- Al$_2$B$_3$P$_4$As (space group R3m, rhombohedral): r²SCAN (remark: without LO-TO splitting) top zone-centre optical mode 761 1/cm
- Ag$_2$MgSnS$_3$Se (space group Cm, monoclinic): PBEsol (remark: without LO-TO splitting) top zone-centre optical mode 332 1/cm
- Nb$_4$N$_5$ (space group I4/m, tetragonal): PBEsol (remark: without LO-TO splitting) top zone-centre optical mode 669 1/cm
- ordered Hg$_{0.25}$Zn$_{0.75}$S$_{0.5}$Se$_{0.5}$ (space group Pmm2, orthorhombic): PET-OMat-S (machine-learned potential) (remark: without LO-TO splitting) top zone-centre optical mode 289 1/cm
- ordered CdS$_{0.6}$Se$_{0.4}$ (space group I$\bar{4}$m2, tetragonal), ε_[001] = +1%, uniaxial: r²SCAN (remark: without LO-TO splitting) top zone-centre optical mode 282 1/cm
- ZrCrN (space group P4/nmm, tetragonal): HSE06 (remark: without LO-TO splitting) top zone-centre optical mode 554 1/cm
- ZrCuAl$_2$ (space group P4/mmm, tetragonal): optB88-vdW (remark: without LO-TO splitting) top zone-centre optical mode 324 1/cm
- CaMgBiBr (space group R$\bar{3}$m, rhombohedral): HSE06+D3 (remark: without LO-TO splitting) top zone-centre optical mode 254 1/cm
- TiRh2Ge2 (space group I4/mmm): r²SCAN (remark: without LO-TO splitting) top zone-centre optical mode 341 1/cm
- SrCaZnTeO6 (space group Cm): MACE-MPA-0+D3(BJ) (machine-learned potential) (remark: without LO-TO splitting) top zone-centre optical mode 708 1/cm
- PbSn$_2$ZnS$_4$ (space group Cm, monoclinic), biaxial ε$_∥$ = -1.5%, (100) plane: r²SCAN (remark: without LO-TO splitting) top zone-centre optical mode 324 1/cm
- YSbSe (space group I4/mmm, tetragonal): SevenNet-0 (machine-learned potential) (remark: without LO-TO splitting) top zone-centre optical mode 145 1/cm
- CoAgTe4 (space group P2/m), at 1 GPa: HSE06 (remark: without LO-TO splitting) top zone-centre optical mode 260 1/cm
- RuNi$_2$Cu (space group P$\bar{6}$m2, hexagonal): PET-OMat-S (machine-learned potential) (remark: without LO-TO splitting) top zone-centre optical mode 277 1/cm
- Ni$_2$CuSi (space group I4/mmm, tetragonal): r²SCAN (remark: without LO-TO splitting) top zone-centre optical mode 313 1/cm
- beta-MoB (space group Cmcm), +1% biaxial strain in the (010) plane: PBEsol (remark: without LO-TO splitting) top zone-centre optical mode 670 1/cm